pyridine adsorbed on fluorinated hexagonal La2O3(0001), with 15.0 F per nm² (non-dissociative adsorption, θ = 0.83 nm⁻²) was studied in r2SCAN+rVV10 (remark: not checked against measurements; one of several forms of this termination; the surface is metastable, as it has a lower form), where its E_slab+ads − E_slab − E_ads,free equals -1.05 eV.
Within RPBE//rev-vdW-DF2, the reaction CH* → C* + H* on Rh(211) precovered with 5.6 C per nm² (1.07 nm² cell) (remark: not checked against measurements; the layer rearranges into a lower form than its reference; the layer has a lower arrangement that the search missed) is found to have a Δ_rE for separately adsorbed species of 0.54 eV.
Within r2SCAN molecular dynamics, one impact of a neutral 25 eV Ar atom on Cl-dosed clean W(110), 7.1 Cl atoms/nm² (incident at 0° to the surface normal, trajectory 1.48 Å from Cl (height 1.9 Å above the top) and 0.57 Å from a top-level W, 0 K slab) (remark: not checked against measurements; one trajectory, not a mean) is found to have a number of original slab bonds still broken between the remaining atoms after relaxation of 8 and a count of newly formed bonds among the remaining slab atoms after relaxation of 7.
near-interface Zn_Hf in an a-HfO2/a-InGaZnO4 stack (d = 0.5 Å from interface 2 into a-HfO2, local coordination 8 × O) was studied in HISS (remark: one site in one model; a metastable level in HSE06; the same calculation in HSE06 missed its lab check), where its thermodynamic charge-state transition energy (-1/-2) measured from the valence band top of amorphous InGaZnO4 equals 2.22 eV.
The band of the antisymmetric Sn-H stretch of SnH3 bonded to Si (one mode per cell) at the reacting site after the step SnH4(g) → SnH3* + H* (at two bonded surface atoms (bare Si and bare Si)) on Si(110) with adsorbed H covering the rest of the surface (slab model with a cell area of 1.3 nm²) was studied in rev-vdW-DF2 (remark: the product may have lower forms), where its harmonic frequency equals 1827 cm-1.
Within harmonic transition-state theory on r2SCAN+rVV10//rev-vdW-DF2, ZrF4* + AlCl3* → AlCl3F* + ZrF3* over Al-terminated ZrAl3(110) in the D0_23 structure (remark: the same calculation in rev-vdW-DF2 missed its lab check on barriers) is found to have a 200 °C forward rate constant per site at unit coverages, log10(k/s⁻¹) of -0.2, a 300 °C forward rate constant per site at unit coverages, log10(k/s⁻¹) of 2.2, a 400 °C forward rate constant per site at unit coverages, log10(k/s⁻¹) of 3.8 and a log10(k_rev/s⁻¹) at 300 °C, per site at unit coverages of 10.2.
Within r²SCAN, amorphous Ni50Zr50 with one added Zr atom (atom relaxed after insertion at the largest voids, unweighted mean over sites) (remark: a learned potential made the glass) is found to have a Bader charge of Zr at rest of 0.89 e, a volume of the Bader basin of Zr at its resting site of 16.9 Å3, an on-site magnetic moment of zirconium in its relaxed configuration of 0 μB and a d_min(Zr–X) at rest, X = any neighbouring atom of 2.50 Å.
a shorted parallel-plate capacitor made of (0001)-oriented WZ Al0.67Sc0.33N and (111)-oriented, titanium-terminated TiN electrodes (8 cation planes thick, ordered alloy with zigzag chains of the rarer cation, rock-salt TiN strained to fit the film, abrupt single-domain model, polarized from bottom to top, with one added N atom in the layer of cation plane 6 from the bottom, one per 55 Å², neutral cell, planes counted from the interface that the polarization points away from) was studied in r2SCAN+rVV10 (remark: not checked against measurements; the electrode is strained by up to 5.6%), where its out-of-plane component of the cation–anion relative polar displacement for cation layer 1 equals 0.66 Å, its out-of-plane component of the cation–anion relative polar displacement for cation layer 2 equals 0.56 Å, its out-of-plane component of the cation–anion relative polar displacement for cation layer 3 equals 0.56 Å, its out-of-plane component of the cation–anion relative polar displacement for cation layer 4 equals 0.57 Å, its out-of-plane component of the cation–anion relative polar displacement for cation layer 5 equals 0.58 Å and its out-of-plane component of the cation–anion relative polar displacement for cation layer 6 equals 0.52 Å.
Within PBEsol on HSE06 geometries, Os(Si) in low quartz (SiO2) (charge +2, spin 1, about C2 symmetry, nucleus: O with 1 Si at 1.72 Å and 1 Os at 1.77 Å, 1.77 Å from the atom with the most spin, mean of 2 alike) (remark: the ground state is unsure) is found to have a Fermi contact hyperfine coupling a_iso of ¹⁷O of -5.67 MHz, a ¹⁷O anisotropic hfi parameter (A∥ − a)/2 of 7.81 MHz, a ¹⁷O nuclear quadrupole coupling e²Qq/h of -5.30 MHz and an atomic spin population (Voronoi partitioning) of 0.187 electrons.
An ordered monolayer of the sulfonic acid C8H18O3S (R-SO3H → RSO3* + ½ H2, R = octyl) on bare (111)-oriented gold surface was studied in optB88-vdW on rev-vdW-DF2 geometries (remark: not checked against measurements; without the herringbone reconstruction; a small difference, which magnifies errors), where its ΔE_rxn per additional molecule for a coverage change from 3.43 to 3.92 nm⁻² (exothermic if negative) equals -1.3 eV and its ΔE_rxn per additional molecule for a coverage change from 3.92 to 4.58 nm⁻² (exothermic if negative) equals -1.6 eV.
Co(i) in rhombohedral Sb2Te3 was studied in DD-RSH-CAM (remark: this charge state isn't settled), where its d_min(Co–Te), q = +2 equals 2.60 Å.
The Al(Ga)–Be(Ga) pair in β-Ga2O3 (-1 charge state, on two gallium sites, the first with 6 oxygen neighbors at 1.94–2.07 Å, the second with 4 at 1.84–1.87 Å) was studied in r²SCAN (remark: such values missed their lab check), where its initial-state chemical shift of the oxygen 1s binding energy for one atom 0.9 Å from the centre of the defect, referenced to the perfect lattice equals -1.16 eV, its initial-state chemical shift of the oxygen 1s binding energy for one atom 2.1 Å from the centre of the defect, referenced to the perfect lattice equals -1.00 eV, its initial-state chemical shift of the oxygen 1s binding energy for one atom 2.2 Å from the centre of the defect, referenced to the perfect lattice equals -0.46 eV, its initial-state chemical shift of the oxygen 1s binding energy for one atom 2.3 Å from the centre of the defect, referenced to the perfect lattice equals -0.44 eV, its initial-state O 1s core-level shift (CLS) in binding energy vs. pristine bulk, mean over 2 atoms 2.8 Å from the defect centre equals -0.49 eV and its initial-state chemical shift of the oxygen 1s binding energy for one atom 2.9 Å from the centre of the defect, referenced to the perfect lattice equals -0.96 eV.